Computed values

* methane (CH4) in I-43m: r²SCAN+D4 lattice energy 10.9 kJ/mol
* Na2CaI4 in Cmmm: HSE06 calculated least direct gap 4.96 eV, calculated band gap with spin-orbit coupling 4.60 eV
* VMn2B4 in Immm: r²SCAN largest atomic moment 2.28 μB, magnetisation 0.93 T, size of the spin polarisation at Fermi level 20 %, lead of parallel spins over the best other order 60 meV per magnetic atom
* Ca2Mn3O8 in C2/m: r²SCAN+U shear modulus 65 GPa, Young's modulus 169 GPa
* Fe3SnGe2 in P6/mmm: r²SCAN volume 15.7 Å³ per atom
* chalcopyrite zinc tin arsenide: the relaxation of a second structure type (r²SCAN) calculated change of the functional's gap to the α-NaFeO2-type form -0.33 eV, change of volume to the α-NaFeO2-type form -18.1 %
* defect chalcopyrite zinc gallium telluride (102) surface: r²SCAN+rVV10 surface energy 0.53 J/m²
* CoNi in Fd-3m: r²SCAN bulk modulus 220 GPa
* antifluorite lithium oxide: diffusion Monte Carlo on cohesion (with LDA's fixed nodes) cohesive energy by diffusion Monte Carlo 4.023 eV per atom; vs lab value: cohesive energy 275.99 kcal/mol (single crystal, 0 K)
* Ca3PI3 (210) surface in I4132: r²SCAN surface energy 0.38 J/m²
* ZrFeSi in Pnma: r²SCAN magnetic moment 0.67 μB per atom
* strontium metasilicate (SrSiO3) in P-1: DD-RSH-CAM with spin-orbit coupling calculated band gap 8.55 eV
* HgPdTeO6 in P-31c, temperature: 300: Boltzmann equation in PET-MAD, on a structure that the potential relaxed and DFT didn't mean lattice thermal conductivity at 300 K by the Boltzmann equation in a learned potential 4.91 W/(m K), lattice thermal conductivity in its best direction at 300 K by the Boltzmann equation in a learned potential 5.98 W/(m K), lattice thermal conductivity in its worst direction at 300 K by the Boltzmann equation in a learned potential 2.76 W/(m K), ratio of the best direction's lattice thermal conductivity to the worst's at 300 K by the Boltzmann equation in a learned potential 2.16, mean lattice thermal conductivity with one isotope of each element at 300 K by the Boltzmann equation in a learned potential 4.96 W/(m K), mean width of the phonons, as a share of their frequency, at 300 K by the Boltzmann equation in a learned potential 1.30 %
* MgIn2GeN4 in I-42m: derived from r²SCAN and from the RPA on formation and cohesion (on r²SCAN's orbitals) excess of the RPA's formation energy over the functional's 0.047 eV per atom
* triclinic nickel metavanadate: r²SCAN+U+rVV10 density 4.42 g/cm³, energy above competing phases -9 meV/atom
* dicalcium manganate (Ca2MnO4) in I4/mmm: r²SCAN volume 11.4 Å³ per atom
* Li2Nd3In4 (112) surface in C2/m: r²SCAN surface energy 0.88 J/m²
* cotunnite-type strontium hydride in Pnma: derived from diffusion Monte Carlo on cohesion (with LDA's fixed nodes) and from the RPA on formation and cohesion (on r²SCAN's orbitals) shortfall of the RPA's cohesive energy 0.09 eV per atom
* SrLa2O4 in Fd-3m: G0W0 with spin-orbit coupling calculated band gap 5.53 eV
* GaV2O4 in I41/amd: r²SCAN+U bulk modulus 206 GPa
* YCr2B6 in Immm, no spin: r²SCAN volume 9.1 Å³ per atom
* Cu(C4H4N2)(NO3)2·2H2O in C2/c: the RPA on the spins' coupling (on r²SCAN+U's orbitals) (remark: too small to rank the orders) lead of parallel spins by the RPA -2 meV per magnetic atom
* sodium metasilicate (Na2SiO3) in Cmc21: r²SCAN magnetic moment 0.00 μB per atom
* Ca3AlSb3 in Pnma: r²SCAN formation energy -1.02 eV per atom
* HfTi3O8 in P2/c: r²SCAN+U magnetic moment 0.00 μB per atom
* CrB-type scandium monosilicide: r²SCAN formation energy -0.87 eV per atom
* Rb3GaF6 in Fm-3m: r²SCAN bulk modulus 40 GPa
* Cu6TiWS8 in F-43m: r²SCAN+rVV10 formation energy -0.66 eV per atom
* CaF2-type uranium dinitride: r²SCAN density 12.12 g/cm³, energy above competing phases -37 meV/atom, cohesive energy 6.57 eV/atom; vs lab value: density 11.73 g/cm³ (cubic, theoretical (full) density)
* BaPtSi3 in I4mm: r²SCAN bulk modulus 96 GPa
* AsTeBr in C2/m: r²SCAN+rVV10 bulk modulus 26 GPa
* Y2CSe in R-3m: r²SCAN volume 20.2 Å³ per atom